When the (10-11) surface of MgZn2N2 [P-3m1] (10.2 Å film) is calculated with DFT-PBEsol, the valence band maximum below the vacuum level is 3.84 eV. We ran HSEsol on a sheet of Tl2ReBr6 [C2/m] (2 layers) (remark: not the ground state) and found that its valence band maximum below the vacuum level is 6.61 eV. When Cs₂CuBrCl₆ (100) [I4/mmm, tetragonal] (film thickness 3.7 Å) is calculated with DFT-PBEsol, the valence band maximum below the vacuum level is 6.04 eV. When the (11-20) surface of Ca2Cu2AsSb [P-6m2] (4.3 Å film) is calculated with r2SCAN+rVV10, the valence band maximum below the vacuum level is 4.09 eV. When the (010) surface of Pb5STe4 [C2/m] (6.7 Å film) is calculated with BEEF-vdW, the valence band maximum below the vacuum level is 4.58 eV. When Cs₂PaF₇ (001) [C2/c, monoclinic] (film thickness 10.4 Å) is calculated with DFT-r2SCAN, the valence band maximum below the vacuum level is 8.23 eV. We ran DFT-HSE06 on the (001) surface of MgAgCl3 [P21/m] (17.7 Å film) and found that its valence band maximum below the vacuum level is 7.36 eV. When RbKZn₂P₂ (112̄0) [P3̄m1, trigonal] (film thickness 4.0 Å) is calculated with DFT-r2SCAN, the valence band maximum below the vacuum level is 3.16 eV. When ScBN₂ (112̄0) [P3m1, trigonal] (film thickness 9.1 Å) is calculated with HLE17, the valence band maximum below the vacuum level is 3.46 eV. We ran DFT (LDA) on SrGeV₂O₈ (100) [C2/m, monoclinic] (film thickness 12.6 Å) and found that its valence band maximum below the vacuum level is 6.72 eV. We ran HISS on the (110) surface of MnCoO4 [Imma] (4.0 Å film) (remark: doubtful: this k-mesh is coarse for a metal) and found that its valence band maximum below the vacuum level is 7.60 eV. When CdIn₂GeAs₄ (100) [I4̄2m, tetragonal] (film thickness 6.0 Å) is calculated with PBEsol+D3, the valence band maximum below the vacuum level is 4.84 eV.